Simulation summary

formula  symmetry  case  theory  result
GaTe  -  sheet  HSE03  VBM depth below vacuum 5.62 eV
ordered Mg0.5Cd0.5F2  Cmmm  -3% biaxial strain in the (010) plane  DFT-LDA  atomic volume 12.1 Å³/atom